Within LAK ΔSCF on r²SCAN geometries, a Ga atom (neighbours O at 1.92, 1.94, 2.00 and 2.01 Å; H at 1.56 Å; nearest metal Ga at 2.89 Å; 1.56 Å from the defect) at interstitial H (charge -1; as H on metal; nearest metals Ga at 1.6 Å, In at 2.5 Å, Ga at 2.7 Å, Ga at 2.8 Å and In at 3.5 Å) in a-In-Ga-O (cation ratio In:Ga = 1:2) (remark: not checked against measurements; a learned potential made the glass; usually not the lowest form at this charge; includes a lasting rearrangement of the glass; without the cell's charged background, about 0.2 eV higher per unit of positive charge) is found to have a Ga 2p XPS binding energy shift vs. the mean over Ga atoms in the defect-free film of -0.47 eV. A Ga atom (with a share of the trapped electrons; neighbours O at 1.88 and 1.92 Å; H at 1.69 Å; nearest metal Ga at 2.47 Å; 1.09 Å from the defect) at an O vacancy holding one H (charge -1; as H on metal; the missing O was bonded to 2 Ga and 2 Zn; nearest metals Ga at 1.1 Å, Ga at 1.7 Å, Zn at 2.3 Å, Zn at 2.4 Å and Zn at 3.5 Å) in a-Ga-Zn-O (cation ratio Ga:Zn = 1:1) was studied in HSE06 ΔSCF on r²SCAN geometries (remark: not checked against measurements; a learned potential made the glass; metals trap two of the electrons; without the cell's charged background, about 0.2 eV higher per unit of positive charge), where its Ga 2p XPS binding energy shift vs. the mean over Ga atoms in the defect-free film equals -0.26 eV. A Ga atom (bonded to 4 N at 1.93 to 1.99 Å; 3.4 Å from the defect's centre; 4.2 Å into the GaN from the interface at the N face (000-1) of GaN) at interstitial H (charge +1; 5.4 Å into the GaN from the interface at the N face (000-1) of GaN) in a stack of (0001) GaN capped with Al2SiO5 was studied in r²SCAN ΔSCF on HSE06 geometries (remark: atoms' shifts narrowly missed their lab check; one small model of the interface), where its Ga 2p binding energy shift with respect to the same atom without the defect equals 0.38 eV. Within HSE06 ΔSCF on r²SCAN geometries, a Ga atom (with a share of the trapped electrons; neighbours O at 1.96, 2.00, 2.02 and 2.02 Å; nearest metal In at 2.77 Å; 1.91 Å from the defect) at an O vacancy holding one H (charge -1; as H on metal; the missing O was bonded to 1 In and 2 Ga; nearest metals In at 1.7 Å, Ga at 1.9 Å, Ga at 2.4 Å, In at 3.2 Å and Ga at 3.4 Å) in a-In-Ga-O (cation ratio In:Ga = 2:1) (remark: not checked against measurements; a learned potential made the glass; it may ionize in a larger cell; metals trap two of the electrons, and in HSE06 such forms are almost never as stable as charge +1; without the cell's charged background, about 0.2 eV higher per unit of positive charge) is found to have a Ga 2p XPS binding energy shift vs. the mean over Ga atoms in the defect-free film of -0.86 eV.